DFT results

With r2SCAN+D3(BJ), we obtain for In$_3$GaSe$_2$S$_2$ (space group R3m) (+1% biaxial strain in the (0001) plane) a V/N of 27.0 A^3/atom. With GGA-PBEsol, we obtain for SrCuAgSiSSe3 (space group P1) (on the lattice of SrCuAgGeSSe3) a minimum optical phonon frequency ω$_{min}$ at the Γ point (imaginary modes negative) of 24.28 1/cm. Calculations on Cs$_2$Li$_4$BrCl$_5$ (space group I$\bar{4}$2m) with HISS+SOC yield a CBM effective mass of 0.42 m_e. Calculations on Na$_3$AgBr$_3$I (space group Pm$\bar{3}$m) with HSE yield a frequency of the highest optical mode at Γ in the computed cell of 190.1 1/cm.